Computed values

Q: What does PET-OMat-S (machine-learned potential) give for CuAuSn [I4/mmm]?
A: The V/N is 18.7 Å³ per atom.